Computed values

InAs:C (F-43m, N_C = 5.6×10²⁰ cm⁻³, 3.12% of As sites) (neutral dopants in a periodic supercell, lattice constants fixed at the undoped r2SCAN+rVV10 values, without SOC) was studied in LAK on r2SCAN geometries (remark: not checked against measurements), where its free-hole-to-acceptor ratio p/NA equals 1.